DFT results

Crystal & Method & Remark & Result \\
\hline
gallium adatom on graphene & transition-state theory on PBEsol with r2SCAN+rVV10's prefactor & the same calculation in r2SCAN+rVV10 missed its lab check on barriers & rate per path of hopping in the easiest direction (25 °C) 7.5e+09 s⁻¹; rate per path of hopping in the easiest direction (100 °C) 2.2e+10 s⁻¹; rate per path of hopping in the easiest direction (250 °C) 7.5e+10 s⁻¹ \\
a single Rh adatom on Pt(111) & transition-state theory on r2SCAN+rVV10 & this method missed its lab check on barriers; only a scale, as the barrier is under 3 kT & rate per path of hopping in the easiest direction (400 °C) 1e+11 s⁻¹ \\
Au/Ir(111) (single adatom, 1.5% biaxial tensile strain) & transition-state theory on RPBE with r2SCAN+rVV10's prefactor & not checked against measurements & rate per path of hopping in the easiest direction (25 °C) 4.3e+09 s⁻¹; rate per path of hopping in the easiest direction (100 °C) 1.3e+10 s⁻¹; rate per path of hopping in the easiest direction (250 °C) 4.9e+10 s⁻¹ \\
single Mn adatom on W(110) with both in-plane lattice constants reduced by 1.5% & transition-state theory on RPBE with r2SCAN+rVV10's prefactor & not checked against measurements & rate per path of hopping in the easiest direction (25 °C) 4.7e+06 s⁻¹; rate per path of hopping in the easiest direction (100 °C) 6.6e+07 s⁻¹; rate per path of hopping in the easiest direction (250 °C) 1.4e+09 s⁻¹; rate per path of hopping in the easiest direction (400 °C) 7.2e+09 s⁻¹ \\
a single P adatom on bare MgO(100) & transition-state theory on PBEsol & the same calculation in r2SCAN+rVV10 missed its lab check on barriers; the prefactor is assumed, and may be tenfold off & rate per path of hopping in the easiest direction (25 °C) 3.1e-08 s⁻¹; rate per path of hopping in the easiest direction (100 °C) 0.00047 s⁻¹; rate per path of hopping in the easiest direction (250 °C) 29 s⁻¹; rate per path of hopping in the easiest direction (400 °C) 14000 s⁻¹ \\
isolated O adatom on Zn(0001) & transition-state theory on RPBE with r2SCAN+rVV10's prefactor & the same calculation in r2SCAN+rVV10 missed its lab check on barriers & rate per path of hopping in the easiest direction (25 °C) 390 s⁻¹; rate per path of hopping in the easiest direction (100 °C) 49000 s⁻¹; rate per path of hopping in the easiest direction (250 °C) 1.2e+07 s⁻¹; rate per path of hopping in the easiest direction (400 °C) 2.6e+08 s⁻¹ \\
isolated Y adatom on Ru(10$\bar{1}$0) & transition-state theory on RPBE with PBEsol's prefactor & the same calculation in r2SCAN+rVV10 missed its lab check on barriers; the program warned about an electronic state; the slab's magnetism may be an artefact; only a scale, as the barrier is under 3 kT & rate per path of hopping in the easiest direction (250 °C) 9.5e+10 s⁻¹; rate per path of hopping in the easiest direction (400 °C) 1.6e+11 s⁻¹ \\
isolated Ti adatom on Mg(0001) & transition-state theory on PBEsol with r2SCAN+rVV10's prefactor & the same calculation in r2SCAN+rVV10 missed its lab check on barriers; only a scale, as the barrier is under 3 kT & rate per path of hopping in the easiest direction (25 °C) 4.3e+11 s⁻¹; rate per path of hopping in the easiest direction (100 °C) 5.9e+11 s⁻¹; rate per path of hopping in the easiest direction (250 °C) 8.5e+11 s⁻¹; rate per path of hopping in the easiest direction (400 °C) 1e+12 s⁻¹ \\